{"formula": "SrPd2Si2", "sg": "I4/mmm, #139", "case": "r2SCAN structure", "xc": "PBEsol + Boltzmann transport with a constant mean free path", "remark": "the same calculation in r2SCAN missed its lab check", "apparent carrier density from the size of the mean Hall coefficient at 295 K [×10²² cm⁻³]": 17.3, "Hall mobility at 295 K per nm of mean free path [cm²/(V s)]": 0.329}